Simulation summary

Task: estimate the AM05 result for a neutral Cu interstitial in SrPbSe2 (R-3m) (28-atom cell, from the pure elements) (remark: doubtful: it includes the strain energy of another functional's geometry).
Answer: defect formation enthalpy ΔH_f 2.21 eV

Task: estimate the r²SCAN result for Mg₂RuPt₉ intermetallic (P4/mmm).
Answer: a 3.909 Å and length of lattice vector c 11.82 Å

Q: What does HSE06 give for the Pb_{Si} defect in β-N₄Si₃ (x_Pb = 4.17%)?
A: The calculated largest gap near E_F is 4.265 eV and the calculated energy gap between occupied and unoccupied states is 4.265 eV.
Experimentally, undoped N4Si3 (amorphous) has a band gap of 5.0 eV (stoichiometric).

Q: What does r²SCAN give for a (100) slab of strontium nickel silicide (SrNi₂Si) (Pmmn) (7.9 Å thick film)?
A: The nearest-neighbor distance averaged over all atoms is 2.451 Å, the separation of the film's two opposite outermost atomic planes is 6.622 Å and the shortest interatomic distance is 2.251 Å.

Task: estimate the EAM (force field) result for CoAg intermetallic (P3̄m1) (remark: without LO-TO splitting).
Answer: ω_max(Γ) 279 cm⁻¹

Task: estimate the GGA-PBEsol result for lithium aluminum gallium sulfide (Li₃AlGa₂S₆) (Cm).
Answer: average volume per atom 17.6 Å3/atom

Q: What does HISS give for Y2Ni4SnGe3 (P-4m2)?
A: The mean density of states in a window of roughly ±0.4 eV centred on E_F is 0.360 states/eV per atom.

Task: estimate the HSE06+D3(BJ) result for the neutral V_{Se} defect (site 3 of 3) in HfSeTe (Cm) (supercell of 27 atoms).
Answer: mean density of states in a window of roughly ±0.4 eV centred on E_F 0.342 states/eV per atom